Task: estimate the PET-OMAD-S (machine-learned potential) result for Sr4AsP [Cmcm].
Answer: G_VRH 24.62 GPa, Young's modulus (Voigt–Reuss–Hill average) 58.71 GPa, isotropic Poisson ratio (VRH) 0.192, polycrystalline longitudinal sound velocity 3.965 km s⁻¹, vt (polycrystal) 2.447 km s⁻¹ and Debye temperature from elastic constants 256.6 K

Q: What does PET-OMAD-S (machine-learned potential) give for GaIn3Cd2O8 [R-3m, rhombohedral]?
A: The G_VRH is 39.07 GPa, the Young's modulus (Voigt–Reuss–Hill average) is 107.4 GPa, the elastic constant C11 is 210.0 GPa, the elastic constant C12 is 130.6 GPa, the elastic constant C13 is 98.22 GPa and the elastic constant C33 is 209.4 GPa.

Q: What does GFN1-xTB (tight binding) give for Al4NP2As [Pmm2, orthorhombic]?
A: The G_VRH is 31.83 GPa, the Young's modulus (Voigt–Reuss–Hill average) is 83.41 GPa, the isotropic Poisson ratio (VRH) is 0.310, the empirically predicted hardness HV is 4.806 GPa, the polycrystalline longitudinal sound velocity is 6.378 km s⁻¹ and the vt (polycrystal) is 3.346 km s⁻¹.

Task: estimate the LDA result for Y2S2Se [Immm, orthorhombic].
Answer: G_VRH 27.41 GPa, Young's modulus (Voigt–Reuss–Hill average) 70.97 GPa, isotropic Poisson ratio (VRH) 0.295, polycrystalline longitudinal sound velocity 4.781 km s⁻¹ and vt (polycrystal) 2.580 km s⁻¹

Q: What does PET-MAD-S 1.6 (machine-learned potential) give for MgCaK2P2 [P-4m2, tetragonal]?
A: The G_VRH is 17.55 GPa, the Young's modulus (Voigt–Reuss–Hill average) is 43.91 GPa, the elastic constant C11 is 64.27 GPa, the elastic constant C12 is 9.69 GPa, the elastic constant C13 is 18.93 GPa and the elastic constant C33 is 42.47 GPa.

Q: What does SevenNet-0 (machine-learned potential) give for Y2CaF8 [C2/m, monoclinic]?
A: The G_VRH is 25.13 GPa, the Young's modulus (Voigt–Reuss–Hill average) is 66.11 GPa, the isotropic Poisson ratio (VRH) is 0.315, the polycrystalline longitudinal sound velocity is 5.200 km s⁻¹, the vt (polycrystal) is 2.700 km s⁻¹ and the Debye temperature from elastic constants is 355.6 K.

Q: What does SevenNet-l3i5 (machine-learned potential) give for ZnLa2SrO5 [I4/mcm, tetragonal]?
A: The G_VRH is 46.10 GPa, the Young's modulus (Voigt–Reuss–Hill average) is 120.2 GPa, the elastic constant C11 is 167.7 GPa, the elastic constant C12 is 66.19 GPa, the elastic constant C13 is 67.51 GPa and the elastic constant C33 is 183.2 GPa.

Q: What does PET-OMat-S (machine-learned potential) give for Ce3LiNa2S6 [C2/m, monoclinic]?
A: The G_VRH is 22.89 GPa, the Young's modulus (Voigt–Reuss–Hill average) is 56.61 GPa, the max. Γ phonon freq. (computed cell) is 245.6 cm-1, the E_mix (ref. NaCeS2 and LiCeS2, both R-3m) is 7.498 meV atom⁻¹, the isotropic Poisson ratio (VRH) is 0.237 and the polycrystalline longitudinal sound velocity is 4.172 km s⁻¹.

Q: What does PET-OMat-S (machine-learned potential) give for InGa4PBi4 [R3m, rhombohedral]?
A: The G_VRH is 17.19 GPa, the Young's modulus (Voigt–Reuss–Hill average) is 44.55 GPa, the elastic constant C11 is 58.54 GPa, the elastic constant C12 is 25.13 GPa, the elastic constant C13 is 22.13 GPa and the elastic constant C33 is 71.97 GPa.

Q: What does rVV10 give for Zr2GeS5Te [Cm]?
A: The G_VRH is 15.07 GPa, the Young's modulus (Voigt–Reuss–Hill average) is 38.63 GPa, the max. Γ phonon freq. (computed cell) is 353.6 cm-1, the E_mix (ref. Ge3S5Te and Zr3S5Te, both P31m) is 21.05 meV atom⁻¹ and the isotropic Poisson ratio (VRH) is 0.281.

Q: What does GGA-PBEsol give for GaCuMgSe3 [Cm, monoclinic]?
A: The G_VRH is 21.62 GPa, the Young's modulus (Voigt–Reuss–Hill average) is 57.99 GPa, the isotropic Poisson ratio (VRH) is 0.341, the polycrystalline longitudinal sound velocity is 4.353 km s⁻¹ and the vt (polycrystal) is 2.136 km s⁻¹.

Task: estimate the LDA result for ZnNa2O2 [I4/mmm, tetragonal].
Answer: G_VRH 24.75 GPa, Young's modulus (Voigt–Reuss–Hill average) 65.68 GPa, elastic constant C11 98.03 GPa, elastic constant C12 34.87 GPa and elastic constant C13 29.79 GPa

Q: What does PET-OMat-S (machine-learned potential) give for In6AlP7 [R3m]?
A: The G_VRH is 32.43 GPa, the Young's modulus (Voigt–Reuss–Hill average) is 82.64 GPa, the elastic constant C11 is 110.1 GPa, the elastic constant C12 is 39.13 GPa, the elastic constant C13 is 32.10 GPa and the elastic constant C33 is 121.8 GPa.

Task: estimate the r²SCAN result for YNa2KCl6 [R3, rhombohedral].
Answer: G_VRH 7.95 GPa, Young's modulus (Voigt–Reuss–Hill average) 21.06 GPa, elastic constant C11 30.66 GPa, elastic constant C12 16.68 GPa and elastic constant C13 14.23 GPa

Task: estimate the GAM result for AlNaS2 [P-4m2, tetragonal].
Answer: G_VRH 13.58 GPa, Young's modulus (Voigt–Reuss–Hill average) 37.04 GPa, elastic constant C11 100.0 GPa, elastic constant C12 7.35 GPa and elastic constant C13 29.25 GPa

Task: estimate the GGA-PBEsol result for Rb2SrSnPbSe4 [Cm].
Answer: G_VRH 9.88 GPa, Young's modulus (Voigt–Reuss–Hill average) 25.54 GPa, max. Γ phonon freq. (computed cell) 201.6 cm-1, E_mix (ref. Rb2SrSn2Se4 and Rb2SrPb2Se4, both C2/m) -0.274 meV atom⁻¹, isotropic Poisson ratio (VRH) 0.293 and polycrystalline longitudinal sound velocity 2.586 km s⁻¹

Task: estimate the PET-OMAD-S (machine-learned potential) result for Bi2La3S [Immm, orthorhombic].
Answer: G_VRH 22.95 GPa, Young's modulus (Voigt–Reuss–Hill average) 60.49 GPa, isotropic Poisson ratio (VRH) 0.318, polycrystalline longitudinal sound velocity 3.373 km s⁻¹, vt (polycrystal) 1.743 km s⁻¹ and Debye temperature from elastic constants 183.5 K

Task: estimate the PET-OMAD-S (machine-learned potential) result for HfZr2SnC4 [P3m1].
Answer: G_VRH 39.12 GPa, Young's modulus (Voigt–Reuss–Hill average) 108.0 GPa, elastic constant C11 216.2 GPa, elastic constant C12 140.2 GPa, elastic constant C13 114.3 GPa and elastic constant C33 188.0 GPa

Task: estimate the vdW-DF3-opt2 result for SrCa2F6 [P-31m].
Answer: G_VRH 22.80 GPa, Young's modulus (Voigt–Reuss–Hill average) 59.91 GPa, elastic constant C11 102.2 GPa, elastic constant C12 51.73 GPa and elastic constant C13 45.79 GPa

Q: What does GGA-PBEsol give for PtRhLaCa [Amm2, orthorhombic]?
A: The G_VRH is 27.74 GPa, the Young's modulus (Voigt–Reuss–Hill average) is 74.43 GPa, the isotropic Poisson ratio (VRH) is 0.341, the polycrystalline longitudinal sound velocity is 3.618 km s⁻¹, the vt (polycrystal) is 1.776 km s⁻¹ and the Debye temperature from elastic constants is 210.3 K.

Q: What does MACE-MPA-0 (machine-learned potential) give for MoTaTi6Ge4 [C2/m, monoclinic]?
A: The G_VRH is 58.63 GPa, the Young's modulus (Voigt–Reuss–Hill average) is 156.0 GPa, the max. Γ phonon freq. (computed cell) is 276.6 cm-1, the E_mix (ref. Ti3MoGe2 and Ti3TaGe2, both Cmmm) is 7.400 meV atom⁻¹, the isotropic Poisson ratio (VRH) is 0.330 and the polycrystalline longitudinal sound velocity is 5.556 km s⁻¹.

Q: What does PET-OMat-S (machine-learned potential) give for Ga3CdIn2Zn2Sr2 [C2, monoclinic]?
A: The G_VRH is 17.85 GPa, the Young's modulus (Voigt–Reuss–Hill average) is 46.70 GPa, the max. Γ phonon freq. (computed cell) is 206.0 cm-1, the E_mix (ref. SrZnInGa2 and SrZnInCd2, both Imm2) is 11.29 meV atom⁻¹, the isotropic Poisson ratio (VRH) is 0.308 and the polycrystalline longitudinal sound velocity is 3.312 km s⁻¹.

Task: estimate the PET-OMat-S (machine-learned potential) result for Co2AgTa [P4/mmm, tetragonal].
Answer: G_VRH 61.34 GPa, Young's modulus (Voigt–Reuss–Hill average) 163.4 GPa, elastic constant C11 239.0 GPa, elastic constant C12 183.0 GPa, elastic constant C13 115.5 GPa and elastic constant C33 190.3 GPa

Q: What does SevenNet-0 (machine-learned potential) give for KAgZn3SO3 [Cm]?
A: The G_VRH is 19.95 GPa, the Young's modulus (Voigt–Reuss–Hill average) is 52.25 GPa, the max. Γ phonon freq. (computed cell) is 581.1 cm-1, the isotropic Poisson ratio (VRH) is 0.309, the polycrystalline longitudinal sound velocity is 3.941 km s⁻¹ and the vt (polycrystal) is 2.072 km s⁻¹.

Q: What does PET-OMat-S (machine-learned potential) give for Ir2HfSi2 [I4/mmm, tetragonal]?
A: The G_VRH is 81.85 GPa, the Young's modulus (Voigt–Reuss–Hill average) is 217.0 GPa, the elastic constant C11 is 301.3 GPa, the elastic constant C12 is 183.9 GPa, the elastic constant C13 is 133.4 GPa and the elastic constant C33 is 360.2 GPa.

Q: What does PET-OMAD-S (machine-learned potential) give for CuIr [P4/nmm, tetragonal]?
A: The G_VRH is 128.3 GPa, the Young's modulus (Voigt–Reuss–Hill average) is 326.6 GPa, the elastic constant C11 is 474.9 GPa, the elastic constant C12 is 128.8 GPa, the elastic constant C13 is 175.6 GPa and the elastic constant C33 is 287.4 GPa.

Q: What does GGA-PBEsol give for CuNaF2 [R-3m, rhombohedral]?
A: The G_VRH is 11.66 GPa, the Young's modulus (Voigt–Reuss–Hill average) is 31.69 GPa, the elastic constant C11 is 37.69 GPa, the elastic constant C12 is 20.35 GPa and the elastic constant C13 is 38.24 GPa.

Task: estimate the PET-OMat-S (machine-learned potential) result for Mn2Co3Tl [Cmmm].
Answer: G_VRH 65.75 GPa, Young's modulus (Voigt–Reuss–Hill average) 171.7 GPa, isotropic Poisson ratio (VRH) 0.306, polycrystalline longitudinal sound velocity 4.774 km s⁻¹, vt (polycrystal) 2.524 km s⁻¹ and Debye temperature from elastic constants 355.7 K

Task: estimate the PET-MAD-S 1.6 (machine-learned potential) result for ScBi2O4Br [P4/mmm].
Answer: G_VRH 43.22 GPa, Young's modulus (Voigt–Reuss–Hill average) 109.8 GPa, elastic constant C11 177.5 GPa, elastic constant C12 99.64 GPa, elastic constant C13 30.69 GPa and elastic constant C33 99.11 GPa

Q: What does SevenNet-0 (machine-learned potential) give for NbLi3Se2Te2 [Cmm2, orthorhombic]?
A: The G_VRH is 5.60 GPa, the Young's modulus (Voigt–Reuss–Hill average) is 14.11 GPa, the isotropic Poisson ratio (VRH) is 0.259, the polycrystalline longitudinal sound velocity is 2.302 km s⁻¹, the vt (polycrystal) is 1.312 km s⁻¹ and the Debye temperature from elastic constants is 134.6 K.

Task: estimate the EAM (force field) result for TiNi4Pt [F-43m].
Answer: G_VRH 73.65 GPa, Young's modulus (Voigt–Reuss–Hill average) 195.4 GPa, elastic constant C11 270.8 GPa, elastic constant C12 146.8 GPa, elastic constant C44 82.64 GPa and isotropic Poisson ratio (VRH) 0.327

Q: What does PET-OMat-S (machine-learned potential) give for Pd2IrNb3 [P4/mmm, tetragonal]?
A: The G_VRH is 85.95 GPa, the Young's modulus (Voigt–Reuss–Hill average) is 225.0 GPa, the elastic constant C11 is 373.6 GPa, the elastic constant C12 is 78.70 GPa, the elastic constant C13 is 132.2 GPa and the elastic constant C33 is 331.7 GPa.